DFT-r2SCAN gives a (11-24)-oriented surface of hexagonal CaYIn [P6_3/mmc] (slab: large) a r²SCAN adsorption energy of O of -4.03 eV. DFT-r2SCAN gives monoclinic Ta5Nb2W5 [C2/m] a r²SCAN adsorption energy of O of -2.439 eV. DFT-r2SCAN gives the (111) surface of FeCo3 [Pm-3m] a r²SCAN adsorption energy of O of -0.74 eV, a r²SCAN adsorption energy of N of -0.66 eV and an E_ads(N) − E_ads(O) (r2SCAN) of 0.074 eV. DFT-r2SCAN predicts that a (010)-oriented surface of monoclinic Y4Co4Ga [C2/m] (slab: large) has a r²SCAN adsorption energy of O of -3.418 eV. DFT-r2SCAN predicts that a (201)-oriented surface of tetragonal Cr3B2 [P4/mbm] (slab: large) has a r²SCAN adsorption energy of O of -1.58 eV. DFT-r2SCAN gives a (110)-oriented surface of Heusler Fe2MnGe a r²SCAN adsorption energy of O of -1.504 eV. DFT-r2SCAN predicts that a (010)-oriented surface of monoclinic CuSn2As3 [Cc] has a r²SCAN adsorption energy of O of 0.982 eV, an OOH adsorption energy (r2SCAN) of 3.24 eV and an atomic oxygen adsorption energy minus OOH adsorption energy from the r²SCAN meta-GGA of -2.26 eV. DFT-r2SCAN predicts that a (11-20)-oriented surface of hexagonal Pt2InBi [P-6m2] (slab: large) has a r²SCAN adsorption energy of O of 1.304 eV. DFT-r2SCAN gives the (110) surface of TiTaRe2 [Fm-3m] a r²SCAN adsorption energy of O of -2.265 eV. DFT-r2SCAN gives a (110)-oriented surface of orthorhombic ThFe2Co3 [Cmmm] a r²SCAN adsorption energy of O of -2.923 eV. DFT-r2SCAN gives a (10-14)-oriented surface of rhombohedral NaHoTe2 [R-3m] a r²SCAN adsorption energy of O of 0.714 eV, an OOH adsorption energy (r2SCAN) of 3.52 eV and an atomic oxygen adsorption energy minus OOH adsorption energy from the r²SCAN meta-GGA of -2.81 eV. DFT-r2SCAN gives a (110)-oriented surface of tetragonal Ta4FeGe [P4/mcc] (slab: large) a r²SCAN adsorption energy of O of -2.69 eV. DFT-r2SCAN predicts that a (115)-oriented surface of tetragonal Ni15Cu4Ga [P4/mmm] has a r²SCAN adsorption energy of O of -0.30 eV. DFT-r2SCAN predicts that the (0001) surface of D019 Mn3Ga [P63/mmc] (slab: large) has a r²SCAN adsorption energy of O of -1.56 eV. DFT-r2SCAN gives a (010)-oriented surface of orthorhombic ScHf2Sb [Cmcm] a r²SCAN adsorption energy of O of -1.774 eV. DFT-r2SCAN predicts that a (011)-oriented surface of cementite-type triiron boride (slab: large) has a r²SCAN adsorption energy of O of -0.879 eV. DFT-r2SCAN predicts that a (100)-oriented surface of pyrite-type nickel diarsenide [Pa-3] has a r²SCAN adsorption energy of O of 1.282 eV, an OOH adsorption energy (r2SCAN) of 3.75 eV and an atomic oxygen adsorption energy minus OOH adsorption energy from the r²SCAN meta-GGA of -2.47 eV. DFT-r2SCAN gives a (001)-oriented surface of monoclinic LiNiPt2O6 [C2/m] (slab: large) a r²SCAN adsorption energy of O of 3.612 eV. DFT-r2SCAN predicts that a (0001)-oriented surface of rhombohedral Pt2Ag3 [R-3m] has a r²SCAN adsorption energy of O of 2.24 eV, a CO adsorption energy (r2SCAN) of -0.25 eV and an atomic oxygen adsorption energy minus CO adsorption energy from the r²SCAN meta-GGA of 2.494 eV. DFT-r2SCAN gives a (10-12)-oriented surface of trigonal FeCo4Al [P3m1] (slab: large) a r²SCAN adsorption energy of O of -0.918 eV. DFT-r2SCAN gives a (11-20)-oriented surface of trigonal MgAl2Ge2 [P-3m1] (slab: large) a r²SCAN adsorption energy of O of -1.18 eV. DFT-r2SCAN predicts that a (110)-oriented surface of cubic TaGe [P2_13] has a r²SCAN adsorption energy of O of -1.99 eV. DFT-r2SCAN predicts that α-diplatinum silicide (remark: +0.19 eV on another face) has a r²SCAN adsorption energy of O of 0.62 eV. DFT-r2SCAN predicts that cubic Zr6ZnGa [Pm-3] (remark: −4.14 eV on another face) has a r²SCAN adsorption energy of O of -3.70 eV.